First-principles data

Formula; Space group; Case; Theory; Result
NaMn3O6; C2/m; (010) surface, 16.9 Å film; r2SCAN; net magnetization 0.9 μB per atom
Au3Zn13; Amm2; neutral Zn-on-Au antisite (next to 1 Au and 11 Zn), 32-atom cell; r2SCAN; "average outward relaxation of the first-neighbor shell around the defect -0.026 Å; greatest distance moved by any host atom 0.098 Å"